DFT results

revPBE gives TaMo3 (P4/mmm) (remark: doubtful) an electronic DOS in a window of about ±0.2 eV centered on the Fermi energy of 0.512 states/eV per atom.